Calculated properties

| Formula | Space group | Functional | Maximum integrated spin magnetization within an atomic sphere [μ_B] |
|---|---|---|---|
| triclinic La₂Tc₂O₉ | P1̄ | r2SCAN meta-GGA | 0.65 |
| Hf2Zr3Co2 | C2/m | r2SCAN meta-GGA | 0.91 |
| Na2TlPuBr8 | P2/m | r²SCAN+U | 4.79 |
| NiVTe4 | P2/m | r²SCAN+rVV10 | 1.81 |
| cubic UPt₄Au | F4̄3m | r2SCAN meta-GGA | 1.98 |
| Rb3TlNp2S6 | C2/m | r²SCAN+rVV10 | 2.87 |
| monoclinic Cs₂Ag₂NpSe₄ | C2/m | r²SCAN+rVV10 | 3.11 |
| monoclinic Ag₂MgZr₂F₁₄ | C2/m | r2SCAN meta-GGA | 0.47 |